First-principles data

Mn2Pd (Fd-3m); r²SCAN; max. atomic moment: 3.57 μ_B; saturation magnetization: 0.00 T; unsigned degree of spin polarisation at E$_F$: 0.00 %; energy of the lowest non-ferromagnetic order relative to the ferromagnetic state: -214 meV per magnetic atom
Ni$_2$SiO$_5$ (#12); r²SCAN+U; max. atomic moment: 1.70 μ_B; saturation magnetization: 0.06 T; energy of the lowest non-ferromagnetic order relative to the ferromagnetic state: -10 meV per magnetic atom
Ba3Cu2O5 (Pmmn); r²SCAN; max. atomic moment: 0.47 μ_B; saturation magnetization: 0.00 T; energy of the lowest non-ferromagnetic order relative to the ferromagnetic state: -64 meV per magnetic atom
Zn$_2$InCrS$_5$ (#14); r²SCAN+rVV10 (remark: the magnetic order is undecided); max. atomic moment: 2.88 μ_B; saturation magnetization: 0.19 T; energy of the lowest non-ferromagnetic order relative to the ferromagnetic state: 0.0 meV per magnetic atom
MgNb (#166); r²SCAN (remark: the magnetic order is undecided); max. atomic moment: 0.15 μ_B; saturation magnetization: 0.07 T; unsigned degree of spin polarisation at E$_F$: 5 %; energy of the lowest non-ferromagnetic order relative to the ferromagnetic state: 2 meV per magnetic atom
Mn2C (Pnnm); r²SCAN; max. atomic moment: 2.55 μ_B; saturation magnetization: 1.95 T; unsigned degree of spin polarisation at E$_F$: 13 %; energy of the lowest non-ferromagnetic order relative to the ferromagnetic state: 75.1 meV per magnetic atom
MgCdZnO3 (P3m1); r²SCAN; max. atomic moment: 0.26 μ_B; saturation magnetization: 0.01 T; unsigned degree of spin polarisation at E$_F$: 66 %; energy of the lowest non-ferromagnetic order relative to the ferromagnetic state: 23 meV per magnetic atom
Nb2FeCo (P2/c); r²SCAN (remark: the magnetic order is undecided); max. atomic moment: 3.09 μ_B; saturation magnetization: 0.92 T; unsigned degree of spin polarisation at E$_F$: 0.00 %; energy of the lowest non-ferromagnetic order relative to the ferromagnetic state: 0.0 meV per magnetic atom
CoMnBO$_5$ (#14); r²SCAN; max. atomic moment: 2.40 μ_B; saturation magnetization: 0.00 T; energy of the lowest non-ferromagnetic order relative to the ferromagnetic state: -20 meV per magnetic atom
ZnCr$_2$ZrSe$_6$ (#8); r²SCAN+rVV10; max. atomic moment: 2.88 μ_B; saturation magnetization: 0.00 T; energy of the lowest non-ferromagnetic order relative to the ferromagnetic state: -2 meV per magnetic atom
chromous oxide (#66); r²SCAN+U; max. atomic moment: 2.87 μ_B; saturation magnetization: 0.00 T; energy of the lowest non-ferromagnetic order relative to the ferromagnetic state: -274.9 meV per magnetic atom
BiCoMn2O6 (P21/c); r²SCAN+U+rVV10 (remark: the magnetic order is undecided); max. atomic moment: 3.32 μ_B; saturation magnetization: 0.43 T; unsigned degree of spin polarisation at E$_F$: 100 %; energy of the lowest non-ferromagnetic order relative to the ferromagnetic state: -17 meV per magnetic atom
MnScThO$_5$ (#14); r²SCAN+U; max. atomic moment: 3.23 μ_B; saturation magnetization: 0.00 T; energy of the lowest non-ferromagnetic order relative to the ferromagnetic state: -7.4 meV per magnetic atom
Cu$_2$ZrO$_5$ (#140); r²SCAN; max. atomic moment: 0.24 μ_B; saturation magnetization: 0.18 T; unsigned degree of spin polarisation at E$_F$: 43 %; energy of the lowest non-ferromagnetic order relative to the ferromagnetic state: 40 meV per magnetic atom
Ba$_3$Ir$_2$O$_9$ (#194); r²SCAN (remark: the magnetic order is undecided); max. atomic moment: 0.95 μ_B; saturation magnetization: 0.00 T
ZrVGe$_2$ (#58); r²SCAN (remark: the magnetic order is undecided); max. atomic moment: 1.10 μ_B; saturation magnetization: 0.08 T; unsigned degree of spin polarisation at E$_F$: 3 %
CsCe(CN$_2$)$_2$ (#15); r²SCAN (remark: the magnetic order is undecided); max. atomic moment: 0.96 μ_B; saturation magnetization: 0.00 T
Mn$_2$CoZn (#123); r²SCAN; max. atomic moment: 3.58 μ_B; saturation magnetization: 1.94 T; unsigned degree of spin polarisation at E$_F$: 28 %; energy of the lowest non-ferromagnetic order relative to the ferromagnetic state: 42 meV per magnetic atom
SrCuS$_2$O$_6$ (#4); HSE06 (remark: the magnetic order is undecided); max. atomic moment: 0.67 μ_B; saturation magnetization: 0.04 T
Fe$_3$(OH)$_9$·H$_2$O (#146); r²SCAN+U+rVV10; max. atomic moment: 4.04 μ_B; saturation magnetization: 0.09 T; energy of the lowest non-ferromagnetic order relative to the ferromagnetic state: -112 meV per magnetic atom
rhombohedral IrZnBa2O6 (R-3m); r²SCAN; max. atomic moment: 1.14 μ_B; saturation magnetization: 0.00 T; energy of the lowest non-ferromagnetic order relative to the ferromagnetic state: -25 meV per magnetic atom
CrIr$_2$O$_7$ (#14); r²SCAN+rVV10 (remark: the magnetic order is undecided); max. atomic moment: 1.34 μ_B; saturation magnetization: 0.00 T; unsigned degree of spin polarisation at E$_F$: 0.00 %; energy of the lowest non-ferromagnetic order relative to the ferromagnetic state: -3 meV per magnetic atom
KNb$_2$Fe$_4$P$_4$ (#139); r²SCAN; max. atomic moment: 2.45 μ_B; saturation magnetization: 0.00 T; unsigned degree of spin polarisation at E$_F$: 0.00 %; energy of the lowest non-ferromagnetic order relative to the ferromagnetic state: -28 meV per magnetic atom
ZrMnFe (Imma); r²SCAN; max. atomic moment: 2.85 μ_B; saturation magnetization: 0.92 T; unsigned degree of spin polarisation at E$_F$: 20 %; energy of the lowest non-ferromagnetic order relative to the ferromagnetic state: 32 meV per magnetic atom
CuMnTeO$_4$F$_2$ (#33); r²SCAN+U; max. atomic moment: 4.15 μ_B; saturation magnetization: 0.43 T; energy of the lowest non-ferromagnetic order relative to the ferromagnetic state: -46 meV per magnetic atom
BaY$_2$WTe$_6$ (#164); r²SCAN (remark: the magnetic order is undecided); max. atomic moment: 1.53 μ_B; saturation magnetization: 0.07 T; unsigned degree of spin polarisation at E$_F$: 36 %; energy of the lowest non-ferromagnetic order relative to the ferromagnetic state: 0.0 meV per magnetic atom
GaMo$_3$N$_5$ (#11); r²SCAN; max. atomic moment: 0.66 μ_B; saturation magnetization: 0.00 T; unsigned degree of spin polarisation at E$_F$: 0.00 %; energy of the lowest non-ferromagnetic order relative to the ferromagnetic state: -116 meV per magnetic atom
CoAg$_6$Sn (#166); r²SCAN; max. atomic moment: 2.00 μ_B; saturation magnetization: 0.00 T; unsigned degree of spin polarisation at E$_F$: 0.00 %; energy of the lowest non-ferromagnetic order relative to the ferromagnetic state: -6 meV per magnetic atom
Mo$_2$Mn$_3$Si (#194); r²SCAN; max. atomic moment: 2.45 μ_B; saturation magnetization: 0.00 T; unsigned degree of spin polarisation at E$_F$: 0.00 %; energy of the lowest non-ferromagnetic order relative to the ferromagnetic state: -52 meV per magnetic atom
MnInBO$_5$ (#15); r²SCAN+U; max. atomic moment: 2.49 μ_B; saturation magnetization: 0.00 T; energy of the lowest non-ferromagnetic order relative to the ferromagnetic state: -26 meV per magnetic atom
Mn13O16(PO4)2 (I-4c2); r²SCAN+U; max. atomic moment: 4.26 μ_B; saturation magnetization: 1.48 T; energy of the lowest non-ferromagnetic order relative to the ferromagnetic state: 11 meV per magnetic atom
Nb$_3$Mn$_3$ZnSi$_2$ (#174); r²SCAN; max. atomic moment: 3.23 μ_B; saturation magnetization: 0.72 T; unsigned degree of spin polarisation at E$_F$: 22 %; energy of the lowest non-ferromagnetic order relative to the ferromagnetic state: 46.7 meV per magnetic atom